- atomic F adsorbed on fluorinated rutile SnO2(110), with 4.7 terminal F and 4.7 bridging F per nm², coverage 0.78 per nm²: HSE06-D3//r2SCAN+rVV10 (remark: not checked against measurements; depends on the slab's thickness) adsorption energy E_ads (negative = exothermic) -0.11 eV, adsorption energy referenced to half a gas-phase F2 molecule 0.66 eV
- SiPh(OMe)3 adsorbed on amorphous SiO2 with 4.1 OH per nm², coverage 0.69 × 10¹⁴ cm⁻², molecular state: HSE06-D3//r2SCAN+rVV10 (remark: the same calculation in r2SCAN+rVV10 missed its lab check; one small patch, and a learned potential made the glass; the surface is metastable, as it has a lower form) adsorption energy E_ads (negative = exothermic) -1.64 eV
- Si2H6 adsorbed on the NiSi (010) facet terminated by nickel and silicon (b axis shortest, c axis longest): optB88-vdW//rev-vdW-DF2 (remark: the same calculation in rev-vdW-DF2 missed its lab check) E_ads (negative if bound) -0.86 eV, E_f (vs. SiH4(g), H2(g)) -0.73 eV
- Co(CO)3(NO) adsorbed on the CO-precovered Si-terminated CoSi2(111) surface (3.6 CO/nm²), slab area 1.12 × 10⁻¹⁴ cm² per cell: RPBE//rev-vdW-DF2 (remark: the same calculation in rev-vdW-DF2 missed its lab check on clean surfaces) E_ads (negative if bound) 0.20 eV, change in E_ads with respect to the pristine surface (positive = less strongly bound) -0.01 eV